crystal  case  theory  remark  result
an isolated pair of neutral C and Al atoms  lowest electronic state found, head-on collision, by centre-of-mass energy  scalar-relativistic LDA  not checked against measurements  classical turning point at 1000 eV 0.2797 Å; classical turning point at 3000 eV 0.1536 Å
isolated system of one neutral calcium atom and one neutral gallium atom  collision: head-on, energy: CM frame, electronic state: lowest found  scalar-relativistic CCSD(T)  not checked against measurements  classical turning point at 1 eV 2.314 Å; classical turning point at 3 eV 2.007 Å; classical turning point at 10 eV 1.640 Å; classical turning point at 30 eV 1.311 Å; classical turning point at 100 eV 1.000 Å; classical turning point at 300 eV 0.737 Å
isolated system of one neutral rhenium atom and one neutral lead atom  collision: head-on, energy: CM frame, electronic state: lowest found  scalar-relativistic LDA  not checked against measurements; lacks spin-orbit coupling, which matters here  classical turning point at 1 eV 2.004 Å; classical turning point at 3 eV 1.931 Å; classical turning point at 10 eV 1.777 Å; classical turning point at 30 eV 1.565 Å; classical turning point at 100 eV 1.287 Å
isolated system of one neutral niobium atom and one neutral xenon atom  collision: head-on, energy: CM frame, electronic state: lowest found  scalar-relativistic ωB97M-V  not checked against measurements  classical turning point at 1000 eV 0.711 Å; classical turning point at 3000 eV 0.508 Å
isolated system of one neutral potassium atom and one neutral yttrium atom  collision: head-on, energy: CM frame, electronic state: lowest found  scalar-relativistic ωB97M-V  not checked against measurements  classical turning point at 1000 eV 0.554 Å; classical turning point at 3000 eV 0.3794 Å
isolated system of one neutral carbon atom and one neutral platinum atom  collision: head-on, energy: CM frame, electronic state: lowest found  scalar-relativistic MP2  not checked against measurements  classical turning point at 300 eV 0.651 Å; classical turning point at 1000 eV 0.448 Å; classical turning point at 3000 eV 0.2986 Å
isolated system of one neutral rubidium atom and one neutral hafnium atom  collision: head-on, energy: CM frame, electronic state: lowest found  scalar-relativistic ωB97M-V  not checked against measurements  classical turning point at 300 eV 0.932 Å; classical turning point at 1000 eV 0.685 Å; classical turning point at 3000 eV 0.507 Å
an isolated pair of neutral B and Ag atoms  lowest electronic state found, head-on collision, by centre-of-mass energy  scalar-relativistic MP2  not checked against measurements  classical turning point at 1000 eV 0.3879 Å; classical turning point at 3000 eV 0.2471 Å
isolated system of one neutral iron atom and one neutral cobalt atom  collision: head-on, energy: CM frame, electronic state: lowest found  scalar-relativistic MP2  not checked against measurements; less sure, as one determinant describes the pair poorly  classical turning point at 1 eV 1.653 Å; classical turning point at 300 eV 0.707 Å
isolated system of one neutral tin atom and one neutral rhenium atom  collision: head-on, energy: CM frame, electronic state: lowest found  scalar-relativistic Hartree-Fock  not checked against measurements; lacks spin-orbit coupling, which matters here  classical turning point at 1 eV 2.235 Å; classical turning point at 3 eV 2.094 Å; classical turning point at 10 eV 1.845 Å; classical turning point at 30 eV 1.574 Å; classical turning point at 100 eV 1.262 Å
isolated system of one neutral technetium atom and one neutral ruthenium atom  collision: head-on, energy: CM frame, electronic state: lowest found  scalar-relativistic ωB97M-V  not checked against measurements  classical turning point at 1000 eV 0.683 Å; classical turning point at 3000 eV 0.4843 Å
an isolated pair of neutral Ag and Cs atoms  lowest electronic state found, head-on collision, by centre-of-mass energy  scalar-relativistic CCSD(T)  not checked against measurements  classical turning point at 1 eV 2.231 Å; classical turning point at 3 eV 2.060 Å; classical turning point at 10 eV 1.796 Å; classical turning point at 30 eV 1.529 Å; classical turning point at 100 eV 1.240 Å; classical turning point at 300 eV 0.994 Å
isolated system of one neutral scandium atom and one neutral chromium atom  collision: head-on, energy: CM frame, electronic state: lowest found  scalar-relativistic CCSD(T)  not checked against measurements; less sure, as one determinant describes the pair poorly  classical turning point at 1 eV 1.707 Å; classical turning point at 3 eV 1.551 Å
isolated system of one neutral magnesium atom and one neutral antimony atom  collision: head-on, energy: CM frame, electronic state: lowest found  scalar-relativistic Hartree-Fock  not checked against measurements; the basis may hold a barely bound electron too tightly  classical turning point at 3000 eV 0.3553 Å
isolated neutral Tc–Tc atom pair  collision: head-on, energy: CM frame, electronic state: lowest found  scalar-relativistic r2SCAN  not checked against measurements  classical turning point at 1000 eV 0.679 Å; classical turning point at 3000 eV 0.4812 Å
isolated system of one neutral fluorine atom and one neutral titanium atom  collision: head-on, energy: CM frame, electronic state: lowest found  scalar-relativistic r2SCAN  not checked against measurements  classical turning point at 300 eV 0.570 Å; classical turning point at 1000 eV 0.3798 Å; classical turning point at 3000 eV 0.2338 Å
an isolated pair of neutral P and Ti atoms  lowest electronic state found, head-on collision, by centre-of-mass energy  scalar-relativistic MP2  not checked against measurements; less sure, as one determinant describes the pair poorly  classical turning point at 1 eV 1.660 Å; classical turning point at 3 eV 1.574 Å
isolated system of one neutral ruthenium atom and one neutral mercury atom  collision: head-on, energy: CM frame, electronic state: lowest found  scalar-relativistic PBE0  not checked against measurements  classical turning point at 1000 eV 0.743 Å; classical turning point at 3000 eV 0.545 Å
an isolated pair of neutral Kr and Sb atoms  lowest electronic state found, head-on collision, by centre-of-mass energy  scalar-relativistic LDA  not checked against measurements  classical turning point at 1 eV 2.605 Å; classical turning point at 3 eV 2.156 Å; classical turning point at 10 eV 1.824 Å; classical turning point at 30 eV 1.529 Å; classical turning point at 100 eV 1.204 Å; classical turning point at 300 eV 0.933 Å
isolated system of one neutral neon atom and one neutral silver atom  collision: head-on, energy: CM frame, electronic state: lowest found  scalar-relativistic PBE0  not checked against measurements  classical turning point at 1000 eV 0.4884 Å; classical turning point at 3000 eV 0.3203 Å
isolated system of one neutral chlorine atom and one neutral iron atom  collision: head-on, energy: CM frame, electronic state: lowest found  scalar-relativistic MP2  not checked against measurements; less sure, as one determinant describes the pair poorly  classical turning point at 1 eV 1.597 Å
an isolated pair of neutral Kr and Ba atoms  lowest electronic state found, head-on collision, by centre-of-mass energy  scalar-relativistic r2SCAN  not checked against measurements  classical turning point at 1000 eV 0.697 Å; classical turning point at 3000 eV 0.4901 Å
isolated system of one neutral lithium atom and one neutral indium atom  collision: head-on, energy: CM frame, electronic state: lowest found  scalar-relativistic ωB97M-V  not checked against measurements  classical turning point at 1 eV 1.911 Å; classical turning point at 3 eV 1.646 Å; classical turning point at 10 eV 1.312 Å; classical turning point at 30 eV 1.023 Å; classical turning point at 100 eV 0.750 Å; classical turning point at 300 eV 0.520 Å
isolated system of one neutral niobium atom and one neutral tantalum atom  collision: head-on, energy: CM frame, electronic state: lowest found  scalar-relativistic r2SCAN  not checked against measurements  classical turning point at 300 eV 0.932 Å; classical turning point at 1000 eV 0.702 Å; classical turning point at 3000 eV 0.519 Å